Simulation summary

DFT-r2SCAN predicts that ordered Cd0.6Zn0.4Te0.2Se0.8 in Cm has a volume per atom of 27 Å3/atom.